- forsterite (Mg2SiO4) (space group Pnma), +1.6% uniaxial strain along [100], other dimensions held: r²SCAN mean electron mass 0.42 electron masses
- 2H-copper scandium oxide: GGA-PBE mean electron mass 1.08 electron masses
- CsAlO2 (space group Fd-3m): GGA-PBE mean electron mass 0.34 electron masses
- BiCuSCl<sub>2</sub> (space group Cmcm), under uniaxial strain of -1% in the [100] direction: LDA mean electron mass 0.40 electron masses
- MgGe<sub>2</sub>TeO<sub>6</sub> (space group Fm-3m): LAK mean electron mass 0.36 electron masses
- In3Al2GaSe4Te2, sheet, +3% uniaxial strain along a shortest lattice vector, other dimensions held: PBE+D4 mean electron mass 0.21 electron masses
- Ge<sub>2</sub>SbGaS<sub>5</sub> (space group P3m1): r²SCAN+rVV10 (remark: doubtful: the gap is so narrow that the bands may be inverted) mean electron mass 0.26 electron masses
- vacancy-ordered double perovskite potassium hexachlorostannate (space group Fm-3m): GGA-PBEsol mean electron mass 0.44 electron masses
- GaBNP (space group P-6m2): LDA mean electron mass 0.20 electron masses
- W<sub>2</sub>SSe<sub>3</sub> (space group C2/m), +3% [010]/[100] shear strain: rev-vdW-DF2 (remark: doubtful) mean electron mass 0.50 electron masses
- YGa5N6 (space group P-3m1): revTPSS mean electron mass 0.27 electron masses
- ScInO3 (space group R32): optB86b-vdW mean electron mass 0.36 electron masses